Computed values

formula; space group; system; theory; remark; result
ScIrGe; Pnma; -; r2SCAN + spin-orbit coupling; The undoped crystal's own electrons and holes change the coefficient by 10 μV/K or more up to 10²¹ per cm³ at 300 K, up to 10²¹ at 600 K and up to 10²¹ at 900 K, and the second set's often at heavier doping and lower temperature too. Those values, of which some even have their sign reversed, hang on the overlap, and on giving electrons and holes the same relaxation time. HSE06 gives these bands no gap; "intrinsic conductivity normalised by the relaxation time τ at room temperature 53 ×10¹⁸ per Ω m s; intrinsic conductivity normalised by the relaxation time τ at 600 K 56 ×10¹⁸ per Ω m s; intrinsic conductivity normalised by the relaxation time τ at 900 K 60 ×10¹⁸ per Ω m s"
LaGaO3; Pm-3m; electrons; HSE06 + spin-orbit coupling; -; "Seebeck coefficient at 900 K and a carrier concentration of 1e+18 cm⁻³ -603 μV/K; Seebeck coefficient at 900 K and a carrier concentration of 1e+19 cm⁻³ -406 μV/K; Seebeck coefficient at 900 K and a carrier concentration of 1e+20 cm⁻³ -215 μV/K; Seebeck coefficient at 900 K and a carrier concentration of 1e+21 cm⁻³ -68 μV/K"